First-principles data

According to HISS, the V_N + 2F defect close to the Al$_2$O$_3$/Al$_{0.25}$Ga$_{0.75}$N(0001) interface (Ga-face Al$_{0.25}$Ga$_{0.75}$N(0001)/Al$_2$O$_3$, interface no. 1, 1.5 Å on the Al$_{0.25}$Ga$_{0.75}$N side) (remark: one site in one model; one charge is only metastable; includes a wider rearrangement of the stack; the defect moves or rebonds away from this site; the same calculation in HSE06 missed its lab check) has a thermodynamic charge transition level ε(+2/+1) referenced to the Al$_{0.25}$Ga$_{0.75}$N valence band maximum of -0.04 eV.

According to r²SCAN, substitutional Al on the Hf site neighboring substitutional C on the O site in ordered Hf$_{0.5}$Zr$_{0.5}$O$_2$ (Pc) (polar orthorhombic phase, Hf and Zr in alternate (001) planes, charge 0, at a 3-fold site of O, C1 symmetry, local vibrational mode: the 2nd highest of 2) (remark: its lab check passed, but had no case like this; may lie within the host's longitudinal optical band) has a harmonic wavenumber ν̃ of 799 1/cm and a harmonic frequency with ¹³C substituted for ¹²C at the defect C atom of 792 1/cm.

At the HSE06 level, substitutional Ag on the Zn site neighboring substitutional Ga on the Zn site in ZnO (zinc oxide) (charge +1, spin 1/2, about C1 symmetry, nucleus: Ag with 4 O at 2.08 to 2.43 Å, part of the defect and with the most spin) (remark: transition-metal guests' couplings missed their lab check; the orbital term is left out, and may be large) shows a weakest principal component of the silver-107 hyperfine interaction of 46.2 MHz, a second-strongest principal component of the silver-107 hyperfine interaction of 60.2 MHz, a ¹⁰⁷Ag HFC tensor eigenvalue with the largest absolute value of 137 MHz and a core-polarisation contribution to the isotropic ¹⁰⁷Ag hyperfine constant of 16.5 MHz.

At the r²SCAN level, Cd migration by the vacancy mechanism in ScAl (Pm-3m) (on Sc's site, paired with a vacancy of Sc) (remark: this method missed its lab check; the whole cell distorts, so it may depend on the cell's size; an upper bound) shows an E$_a$ for diffusion at constant c$_v$ of 1.42 eV.

According to r²SCAN, Mg on Ga's site next to Te on P's site in zinc-blende GaP (F-43m) (charge 0, atom: Te with 3 Ga at 2.61 Å and 1 Mg at 2.72 Å, part of the defect) has a net Bader charge on Te in the ground state of -0.67 e.

At the ωB97X-D3(BJ) level, the pre-reaction complex of the gas-phase ligand exchange VCl$_4$ + SiH$_3$N(CH$_3$)$_2$ → V(N(CH$_3$)$_2$)Cl$_3$ + SiH$_3$Cl (multiplicity: doublet) shows a Si–Cl distance (bond formed in the reaction) of 3.12 Å and a Si-Cl Mayer bond order (bond formed by the reaction) of 0.07.

According to HSE06 on r2SCAN+rVV10 geometries, polar orthorhombic (Pca21) Hf$_{0.5}$Zr$_{0.5}$O$_2$ with Sr on 6.25% of the cation sites and compensating vacancies on 3.12% of the O sites ((001) film with ε$_{xx}$ = ε$_{yy}$ = -2% in the film plane, one Hf$_{15}$Zr$_{15}$Sr$_2$O$_{62}$ SQS supercell, homogeneous reversal via space group Pbcm, O atoms traversing the cation planes) (remark: not checked against measurements) has a polarisation switching barrier of 137.7 meV per formula unit.

According to HSE06 ΔSCF on r2SCAN geometries, substitutional Si on the As site neighboring substitutional Sn on the Ga site in GaAs (gallium arsenide) (charge 0, atom: Si with 3 Ga at 2.38 Å and 1 Sn at 2.53 Å, part of the defect) (remark: such values missed their lab check; one k-point can split like atoms by about 0.3 eV; the frozen core may make Si's shifts 10 to 20% too large) has a Si 2p core-level binding energy shift relative to substitutional Si on the Ga site in charge state +1 of -2.48 eV.

According to LDA, magnesium- and hafnium-codoped wurtzite Al$_{0.67}$Sc$_{0.33}$N, with 4.17% and 4.17% of cation sites occupied, respectively (zero stress, single Al$_{28}$Sc$_{16}$Hf$_2$Mg$_2$N$_{48}$ SQS, homogeneous polarization switching via the nonpolar h-BN-like phase) (remark: not checked against measurements) has an E$_{reversed}$ − E$_{initial}$ (dopants fixed in place) of 6.1 meV per formula unit and a c-axis spontaneous polarization, half the polarization change on switching of 98.4 μC/cm2.

According to rev-vdW-DF2, the reaction Al(N(CH3)2)2(EtCp)* → Al(N(CH3)2)2* + (EtCp)* on Al-terminated RuAl(100) (remark: this method missed its lab check; an adsorbate's ring lies on the surface, and has nearly left its metal) has a forward activation barrier from the adsorbed reactant of 0.52 eV.

At the transition-state theory on HSE06-D3(BJ)//r2SCAN+rVV10 level, the reaction Si2H6(g) → SiH3* + SiH3* (dissociative adsorption; SiH3 goes to the N atom and SiH3 to the Al atom) at two bonded surface atoms (bare Al and bare N) on clean AlN(11-20) (1.07 nm² cell) (remark: r2SCAN+rVV10 missed its lab check on barriers; a higher saddle may lie on the way) shows a base-10 logarithm of the forward reaction rate constant (s⁻¹) from the adsorbed complex at 1100 °C of 12.2 and a base-10 logarithm of the forward reaction rate constant (s⁻¹) from the adsorbed complex at 1350 °C of 12.5.

At the r²SCAN level, a Ga atom (bonded to 4 O; 3.74 Å from the defect) at an O vacancy (charge 0; the missing O was bonded to 3 In and 1 Ga; nearest metals In at 1.8 Å, In at 2.0 Å, Ga at 2.1 Å, In at 2.7 Å and Ga at 3.7 Å) in amorphous In-Ga oxide (In:Ga = 3:1) (remark: not checked against measurements; a learned potential made the glass; it may ionize in a larger cell; with the core hole its sign may differ) shows a Ga 1s binding energy shift without final-state effects, relative to the Ga average in the defect-free film of 0.24 eV and an initial-state Ga 1s core-level shift (CLS) from the same atom's binding energy in the pristine structure of 0.11 eV.